DFT results

We ran r2SCAN+D3(BJ)-ATM on KH3Cu2P2O8F2 [C2/m, #12] and found that its largest spin moment on one atom is 0.743 μB.
When a WSiC2(11-20) slab [R3m, #160] (t_film = 9.3 Å) is calculated with r2SCAN, the surface energy is 2.06 J/m².
We ran PBEsol on an ordered In0.8Ga0.2As(11-20) slab [R3m, #160] (t_film = 8.5 Å) and found that its surface energy is 0.53 J/m².
We ran r2SCAN+SOC on a Nb5Mo4Ru(101) slab [P4/mmm, #123] (t_film = 12.5 Å) (remark: doubtful: it includes the strain energy of another functional's geometry) and found that its surface energy is 3.12 J/m².
We ran r2SCAN on Hf3Zr4CN6 [P1, #1] and found that its density of states within about 0.4 eV of the Fermi level is 0.287 states/eV per atom.
When a neutral missing Si atom (next to 8 Co and 2 Ni) in Co3NiSi2 [Pmn21, #31] (supercell size: 24 atoms) is calculated with r2SCAN, the density of states within about 0.4 eV of the Fermi level is 0.580 states/eV per atom, the spin polarisation near the Fermi level is -40.04 %, the net spin moment of the cell is 13.53 μB and the largest spin moment on one atom is 1.445 μB.
When FeCo6NiPd [Cm] is calculated with optB88-vdW (remark: doubtful: it includes the strain energy of another functional's geometry), the energy of mixing from FeCo6Pd2 and FeCo6Ni2 in the C2/m structure is 4.899 meV/atom.
We ran PBEsol on a neutral missing Sr atom (5-fold site) in Sr5Ga5Bi [P-6m2, #187] (33-atom cell, μ_i = μ_i(pure element)) and found that its formation energy is 1.52 eV.